Ni(CH3N(CH3)CH2C(CH3)O) adsorbed on Al-terminated Ni2Al3(10-11) by rev-vdW-DF2 -> shortest bond from adsorbate Ni to surface Al 2.31 Å, shortest bond from adsorbate C to surface Al 2.12 Å, shortest bond from adsorbate O to surface Al 1.79 Å, longest C-C bond length within the adsorbate 1.56 Å, C-O bond length within the adsorbate 1.43 Å, Ni-N bond length within the adsorbate 2.03 Å